First-principles data

- Mg₂CdZnSe₄ in I4̄2m: r²SCAN+rVV10 pressure coefficient of the band gap dE_g/dP 66.0 meV/GPa, calculated dE_g/d ln V -3.65 eV, calculated logarithmic volume derivative of the minimum direct bandgap -3.65 eV, hydrostatic bulk modulus 55.3 GPa
- Sc3NbAl8 in R3m: DFT-r2SCAN CIELAB lightness L* 81, CIELAB a* (+ red, − green) 0.00, CIE 1976 b* coordinate 2, C* 2
- LuGaTeO₆ in P312: r²SCAN shifted to the HSE06 gap static refractive index n(0) 1.88, clamped-ion dielectric permittivity ε(∞) 3.55, index of refraction at 589 nm 1.91, Δn(λ → ∞) 0.040, double refraction for 589 nm light 0.041, constringence 50
- C₄H₄N₂ in P2₁/c: r²SCAN+rVV10 DOS effective mass md* of the conduction band 7.9 m0, conduction-band effective DOS at room temperature 5.6e+20 cm⁻³, energy separation to the next conduction band 0.00 eV, effective mass (holes) 1.5 m0, hole density-of-states effective mass 2.0 m0, NV (300 K) 6.9e+19 cm⁻³
- Sc₅Ir₂ in C2/c: DFT-r2SCAN spectral reflectance R(λ) at 450 nm 39 %, spectral reflectance R(λ) at 550 nm 47 %, spectral reflectance R(λ) at 633 nm 50 %, spectral reflectance R(λ) at 650 nm 50 %
- K₂Al₂Si₃O₁₀ in Fdd2: DFT-r2SCAN convex hull distance ΔE_hull 23 meV per atom, cohesive energy Ec 6.03 eV per atom, D_calc 2.51 g cm⁻³
- C₁₈H₉BO₃ in C2/c: DFT-r2SCAN r²SCAN bandgap excluding SOC 2.83 eV
- Ba₂Pt₃AgGe₄ in P4̄m2: DFT-r2SCAN ε″ (interband, 0.5 eV) 55, ε″ (interband, 0.75 eV) 48, ε″ (interband, 1 eV) 31, ε″ (interband, 1.25 eV) 23, ε″ (interband, 1.5 eV) 18, ε″ (interband, 2 eV) 12
- Ag₂MgMnCl₆ in R3: r²SCAN+U me* 0.36 m0
- Y₂HfInN in P4/mmm: DFT-r2SCAN ε″ (interband, 0.5 eV) 6.0, ε″ (interband, 0.75 eV) 4.1, ε″ (interband, 1 eV) 11, ε″ (interband, 1.25 eV) 17, ε″ (interband, 1.5 eV) 20, ε″ (interband, 2 eV) 22
- Y3Sc in Cmcm: DFT-r2SCAN magnetisation μ0M 0.26 T, spin polarisation P(EF) -6 %
- LaSnTe in P4/nmm: r²SCAN+rVV10 ε″ (interband, 3 eV) 8.4, ε″ (interband, 5 eV) 10
- CaMgSi2 in Pnma: DFT-r2SCAN nearest-neighbour Si–Si distance 2.37 angstrom, first-neighbor distance r(Mg–Si) 2.64 angstrom, first-neighbor distance r(Ca–Si) 3.09 angstrom
- Rb₃PbSn₂Cl₉ in P3̄m1: DFT-HSE06 calculated electronic band gap 1.7 eV
- ordered Sr₀.₅Ca₁.₅Pd in C2/m: r²SCAN+rVV10 (remark: metallic, and in good metals electrons carry most of the heat) K/μ 2.02, speed of longitudinal sound waves 3.54 km s⁻¹, speed of sound (transverse waves) 1.93 km s⁻¹, average sound speed v_avg 2.15 km s⁻¹, Debye temperature θD 203 K, minimum phonon thermal conductivity 0.41 W m⁻¹ K⁻¹
- CaCo2In3 in Cmcm: DFT-r2SCAN mean net atomic charge of Ca from Bader analysis 1.32 e, mean net atomic charge of Co from Bader analysis -0.41 e, mean net atomic charge of In from Bader analysis -0.17 e
- strontium zinc tungstate in P2₁/c: DFT-r2SCAN pressure coefficient of the band gap dE_g/dP -14.6 meV/GPa, calculated dE_g/d ln V 2.20 eV, calculated logarithmic volume derivative of the minimum direct bandgap 1.93 eV, hydrostatic bulk modulus 151 GPa
- MgPaSbO6 in P-31c: DFT-r2SCAN Pa 6d electron count per atom (filled states) 1.5, occupied Pa 6d band center relative to the valence band maximum -3.13 eV, Pa 5f electron count per atom (filled states) 1.4, occupied Pa 5f band center relative to the valence band maximum -1.76 eV, Sb 5s electron count per atom (filled states) 0.7, occupied Sb 5s band center relative to the valence band maximum -7.53 eV
- TaCuAl in Amm2: DFT-r2SCAN V/N 14 Å³/atom
- HfTi₂Te in Pnma: DFT-r2SCAN ΔEf -0.4 eV per atom
- Ba2RhCu in P63/mmc: r²SCAN+rVV10 worst-axis ρ0λ 65.2 ×10⁻¹⁶ Ω m²
- BaTaAsO₆ in P312: DFT-r2SCAN As 4p electron count per atom (filled states) 1.1, occupied As 4p band center relative to the valence band maximum -5.04 eV, O 2p electron count per atom (filled states) 5.0, occupied O 2p band center relative to the valence band maximum -2.10 eV
- BaAgSb₂ in P4/nmm: r²SCAN+rVV10 ωp 3.70 eV, √⟨v_F²⟩ 4.50 ×10⁵ m/s, ρ0 × λ 19.8 ×10⁻¹⁶ Ω m², smallest principal plasma frequency 1.03 eV, maximum Drude plasma frequency 4.47 eV, ρλ product along the best axis 13.9 ×10⁻¹⁶ Ω m²
- Ti₃PdPt₂Zn₂Al in Amm2: DFT-r2SCAN D(EF) 0.34 per eV per atom
- SrPdP in P6̄m2: DFT-r2SCAN small-sphere absorption in water over the 400–700 nm range 28 μm²/μm³, small-sphere absorption in water over the 700–1350 nm range 6.6 μm²/μm³
- CaYZnGa in F4̄3m: DFT-r2SCAN Ga 4p electron count per atom (filled states) 3.0, occupied Ga 4p band center relative to the Fermi level -1.68 eV
- La₄PtAg₂In in R3̄m: DFT-r2SCAN spectral reflectance R(λ) at 450 nm 46 %, spectral reflectance R(λ) at 550 nm 56 %, spectral reflectance R(λ) at 633 nm 53 %, spectral reflectance R(λ) at 650 nm 53 %
- Rh₂In₉ in P2₁/c: DFT-r2SCAN ΔEf -0.3 eV per atom
- La₂Pd₄ZnAs₃ in P4̄m2: DFT-r2SCAN ωp 3.68 eV, √⟨v_F²⟩ 4.68 ×10⁵ m/s, ρ0 × λ 18.0 ×10⁻¹⁶ Ω m², smallest principal plasma frequency 2.79 eV, maximum Drude plasma frequency 4.05 eV, ρλ product along the best axis 14.7 ×10⁻¹⁶ Ω m²
- ScAgAu₂ in Pmmn: DFT-r2SCAN optical dielectric constant (real part, 633 nm) -6.0, imaginary part of the dielectric function at 633 nm 11
- CoTiSe₄ in P2/m: r²SCAN+rVV10 D(EF) 0.46 per eV per atom
- Tl₂Cu₂ThTe₄ in C2/m: r²SCAN+rVV10 Th 5f electron count per atom (filled states) 0.6, occupied Th 5f band center relative to the valence band maximum -1.55 eV, Te 5s electron count per atom (filled states) 1.7, occupied Te 5s band center relative to the valence band maximum -11.18 eV, Te 5p electron count per atom (filled states) 4.5, occupied Te 5p band center relative to the valence band maximum -2.71 eV